Cu₂HgSnS₂TeSe [No. 8]
functional: HISS
energy of mixing from Cu2HgSnS2Se2 and Cu2HgSnS2Te2 in the Fmm2 structure: 1.743 meV/atom